At the r2SCAN meta-GGA level, Pd$_3$RhBa$_2$Ge$_4$ in P$\bar{4}$m2 shows a 5p-projected electron count per Ba site in the occupied bands of 6.0, a Ba 5p-band center vs. E$_F$ (occupied states) of -13.28 eV, a 4d-projected electron count per Rh site in the occupied bands of 8.4, a Rh 4d-band center vs. E$_F$ (occupied states) of -2.56 eV, a 4d-projected electron count per Pd site in the occupied bands of 9.3 and a Pd 4d-band center vs. E$_F$ (occupied states) of -3.40 eV.

At the HSE06 hybrid DFT level, Re$_2$EuO$_8$ in P$\bar{3}$m1 shows a calculated smallest direct band-gap energy E$_g$,dir of 1.08 eV.

At the r2SCAN+rVV10 level, ZnRbSbTe$_3$ in Cmcm shows an absorptive part of the interband relative permittivity at 3 eV of 13 and an absorptive part of the interband relative permittivity at 5 eV of 6.3.

At the r2SCAN meta-GGA level, MgRuF6 in R-3 shows an electron effective mass m$_n$* (density of states) of 27 m_e, an effective density of states in the conduction band at 300 K of 3.4e+21 per cm³, a spacing of the two lowest conduction bands in the spin channel of the CBM of 0.00 eV, an effective mass (holes) of 46 m_e, a hole density-of-states effective mass of 25 m_e and a N$_V$ (300 K) of 3.1e+21 per cm³.

According to r2SCAN meta-GGA, Ru$_3$V$_5$ in Cmmm has a shear modulus of 115 GPa, an E-modulus of 297 GPa, a Poisson ratio of 0.29, a calculated density of 8.75 g cm⁻³, a B of 237 GPa and an A^U of 0.25.

At the r2SCAN+rVV10 level, Bi$_2$In$_6$Ag in P2$_1$/c shows a closest Ag–In contact distance of 2.91 Å, a closest Ag–Bi contact distance of 3.09 Å and a NN In–In separation of 3.21 Å.

At the r2SCAN+U level, PaCr$_2$NiO$_8$ in I$\bar{4}$m2 shows a Ni local moment of -1.76 μ_B and a Pa local moment of 0.08 μ_B.

At the r2SCAN+rVV10 level, BiTeSe in C2/m shows an enthalpy of formation of -0.27 eV atom⁻¹.